DFT results

Si(100)-(2×1):H with one H bonded to each Si of every dimer, band of the antisymmetric C-H stretch of CH2 bonded to C and Si (mixed with the antisymmetric C-H stretch of CH2 bonded to two C; one mode per cell) at the reacting site after the step Si-H* + Si(nPr)(OMe)3 → Si-Si(nPr)(OMe)2* + MeOH, 1.2 nm² cell by r2SCAN+rVV10 (remark: not checked against measurements; this method's intensities are noisy on Si and Ge, and weak ones by twofold or more; the product may have lower forms) -> infrared band strength per cell for out-of-plane polarisation 6.8 km/mol
α-cristobalite SiO2(101) with 4.9 single silanols per nm², band of the umbrella of CH3 bonded to Si (one mode per cell) at the reacting site after the step O-H* + SiMe2(NMe2)2 → O-SiMe(NMe2)2* + CH4, 1.6 nm² cell by rev-vdW-DF2 (remark: not checked against measurements; the product may have lower forms) -> infrared band strength per cell for out-of-plane polarisation 7.1 km/mol